Simulation summary

crystal  symmetry  functional  remark  net magnetic moment [μB per atom]
rhombohedral calcium sulphate (CaSO$_{4}$)  #160  r²SCAN  -  0.00
RaPa2O6  P4/mmm  r²SCAN  -  0.00
hexagonal InTmF$_{6}$  #174  r²SCAN  4f moments left out  0.00
tetragonal FeBaSi$_{2}$O$_{6}$  #139  r²SCAN  -  0.00
cubic BiTl$_{2}$KF$_{6}$  #225  r²SCAN  -  0.00
tetragonal In$_{3}$Ir  #139  r²SCAN  -  0.00
cubic barium rhodate (BaRhO$_{3}$)  #221  PBEsol  -  0.24
monoclinic praseodymium sesquioxide (Pr$_{2}$O$_{3}$)  #15  r²SCAN  4f moments left out  0.00